Calculated properties

cesium tantalate [R-3] by DFT-HSE06 → ρ_calc 6.363 g/cm3, mean nearest-neighbour (NN) spacing 2.147 Å, a 5.492 Å, lattice constant c 21.69 Å, Cs-site bond length averaged over the 6 nearest neighbours 3.133 Å